formula	space group	expt.	theory	bulk modulus B_0 [GPa]
TiOsCoGa	F-43m	-	HSE06 hybrid DFT	238
Mo	-	bulk modulus = 260 GPa (bcc, 293 K, adiabatic)	DFT (PBEsol)	280
La₃P₃Se₂Sr₃Te	Cm	-	SevenNet-l3i5 (machine-learned potential)	52
GaTi₅	Cmmm	-	HSE06 hybrid DFT	125